Simulation summary

Crystal & Space group & Method & V/N [Å^3/atom] \\
\hline
orthorhombic Cs2HPO3 & Pnma & r²SCAN & 21 \\
rhombohedral MnAg2TlBr6 & R3 & r²SCAN+U+rVV10 & 28 \\